Calculated properties

Within DFT (r2SCAN), P substituting for Al at the coincidence interface of Al-terminated θ-CuAl2(001) with TiN(001) (one impurity atom per 0.72 nm², near-coincidence match of 1:4 surface cells, in-plane rotation 0°, misfit accommodated by straining TiN 0.3% and 0.3%) (remark: this method missed its lab check; an idealized interface, with no sites tried inside the TiN) is found to have a Rice-Wang embrittlement energy per solute atom, signed negative for embrittlers and positive for cohesion enhancers, solute ending up on the TiN fracture surface of 0.55 eV and a change in work of separation per unit area, solute on the TiN fracture surface of 0.12 J m-2.
Within ωB97M-V//ωB97X-D3(BJ), the gas-phase dissociation MnF3⁻ → MnF2 + F⁻ (remark: not checked against measurements) is found to have a D(0 K) of 3.30 eV.
Within DFT (r2SCAN), an In atom (bonded to 5 O; 3.98 Å from the defect) at an O vacancy holding one H (charge +1; as H on metal; the missing O was bonded to 1 In and 3 Zn; nearest metals Zn at 1.6 Å, Zn at 2.3 Å, In at 2.3 Å, Zn at 2.9 Å and Zn at 3.6 Å) in a-InZnO (In:Zn = 1:2) (remark: such values missed their lab check, which had only other elements; a learned potential made the glass; includes a lasting rearrangement of the glass) is found to have a QCC C_Q for In-115 of 202 MHz and a quadrupolar asymmetry parameter η_Q of 0.38.
Within r²SCAN ΔSCF, a Zn atom (neighbours O at 1.94, 1.96 and 2.01 Å; H at 1.62 Å; nearest metal Zn at 2.99 Å; 1.62 Å from the defect) at interstitial H (charge -1; as H on metal; nearest metals Zn at 1.6 Å, Zn at 1.8 Å, Ga at 2.6 Å, Zn at 2.7 Å and In at 3.2 Å) in amorphous form of InGaZnO₄ (remark: not checked against measurements; a learned potential made the glass; usually not the lowest form at this charge; without the cell's charged background, about 0.2 eV higher per unit of positive charge) is found to have a Zn 2p core-level binding energy shift relative to the Zn average in the defect-free film of -0.49 eV.
Within HSE06-D3(BJ) on r²SCAN+rVV10 geometries, a stack of α-In2Se3-type Ga2Se3 (fourfold side down), α-In2Se3-type Ga2Se3 (fourfold side down) and α-In2Se3-type Ga2Se3 (fourfold side up) (bottom to top) in AbBcA BaAcB AcBbA stacking (stacking sequence read from the bottom up, capital letters denote anions) (remark: not checked against measurements) is found to have an electrostatic potential step Δφ across the slab (vacuum above minus below) of -1258.4 mV and an out-of-plane dipole moment per unit area P_2D (positive upward) of -11.142 pC/m.
Within LAK on r²SCAN geometries, an O atom (bonded to 1 In, 1 Ga and 1 Zn; 3.45 Å from the defect) at interstitial H (charge +1; as a hydroxyl; nearest metals Zn at 2.3 Å, Zn at 2.5 Å, Ga at 2.5 Å, In at 2.9 Å and Ga at 3.0 Å) in amorphous In-Ga-Zn oxide (In:Ga:Zn = 1:1:2) (remark: such values missed their lab check; a learned potential made the glass) is found to have a ¹⁷O quadrupole coupling C_Q (eQV_zz/h) of 4.53 MHz.
A Zn atom (bonded to 4 O; 3.72 Å from the defect) at an O vacancy (charge +2; the missing O was bonded to 2 In and 1 Ga; nearest metals In at 2.2 Å, Ga at 2.7 Å, Zn at 2.7 Å, In at 2.7 Å and Zn at 3.0 Å) in amorphous indium gallium zinc oxide with an atomic ratio of In:Ga:Zn = 2:1:1 was studied in DFT (r2SCAN) (remark: not checked against measurements; a learned potential made the glass; without the cell's charged background, about 0.2 eV higher per unit of positive charge; with the core hole its sign may differ), where its initial-state Zn 1s core-level binding energy shift relative to the Zn average in the defect-free film equals 0.09 eV and its ΔE_B(Zn 1s, initial state) with respect to the same site in the defect-free cell equals 0.09 eV.
the reaction Ru(EtCp)(dmpd)(g) + 28 H2O(g) → Ru(s) + 14 CO2(g) + 38 H2(g) (dmpd: 2,4-dimethylpentadienyl) was studied in CCSD(T) with measured sublimation enthalpies, where its enthalpy change of the reaction at 298 K equals 12.65 eV.
Gold at the aluminum position in aluminum arsenide (best-case growth conditions for incorporation, μ_Au = 0 eV and μ_Al = -1.17 eV with the elemental standard states as zero) was studied in r²SCAN with HSE06 band edges (remark: the defect may not keep this charge in a larger cell; not checked against measurements), where its formation energy at the VBM for charge state +2 equals 1.89 eV.
LuAgPb (space group P6̄2m, #189) (after r2SCAN structural relaxation) was studied in DFT (r2SCAN), where its ⟨v_F⟩ equals 4.57 ×10⁵ m/s.
Within r²SCAN ΔSCF on r²SCAN+rVV10 geometries, a surface Ir atom (bonded to 9 Ir, and to Co of the adsorbate; level with the adsorbate-free surface's top heavy atom) beside the adsorbed product of the step CoCp(CO)2 → Co(C5H5)(CO)* + CO* on pristine Ir(111) (adsorbate coverage of 0.98 per nm²) (remark: its lab check passed, but had no case like this; the product may have lower forms) is found to have a binding energy of the Ir 4f7/2 photoemission line (zero at the Fermi level, calibrated using one measured line) of 60.54 eV, a binding energy offset of the iridium 4f7/2 photoemission peak from the substrate's own peak of -0.27 eV, an initial-state term of ΔE_B(Ir 4f7/2) relative to the substrate line of -0.28 eV and a core-hole screening contribution to the Ir 4f7/2 BE shift relative to the substrate signal of 0.01 eV.
oxygen vacancy near the a-Al₂O₃/a-InGa₃Zn₂O₈ interface (a-Al₂O₃ side, 0.4 Å from interface 2, local coordination 2 Al + 1 Ga + 1 In) was studied in hybrid DFT (HSE06) (remark: one site in one model), where its net spin polarization N↑ − N↓ in charge state 0 equals 0.00 μ_B and its closest Al···Ga approach across the vacancy at charge state 0 equals 2.70 Å.